compound & space group & theory & ρ [g cm⁻³] & mean nearest-neighbour distance [Å] & average distance from Hf to its 4 nearest neighbors [Å] & average distance from Zr to its 4 nearest neighbors [Å] \\
\hline
HfZr5FeNi intermetallic & No. 42 & DFT (PBEsol) & 8.322 & 2.824 & 3.086 & 2.808 \\